r2SCAN+rVV10 predicts that Ga2In2ZnAs4Te (space group #160) has a magnetic moment of 0.0 μB/atom.
r2SCAN gives Pt3Ge2 (space group Cmcm) a magnetic moment of 0.0 μB/atom.
HSE06 gives Bi2GeO5 (space group #36) a magnetic moment of 0.0 μB/atom.
r2SCAN gives Hf2Rh3IrZn2 (space group Pn-3m) a magnetic moment of 0.0 μB/atom.
optB86b-vdW gives Y2SnTe7 (space group Cmmm) a magnetic moment of 0.0 μB/atom.
r2SCAN predicts that NiYC2 (space group #38) has a magnetic moment of 0.0 μB/atom.
r2SCAN gives Al5ScLu2O12 (space group #142) a magnetic moment of 0.0 μB/atom.
r2SCAN gives TiRh2PbO6 (space group #12) a magnetic moment of 0.0 μB/atom.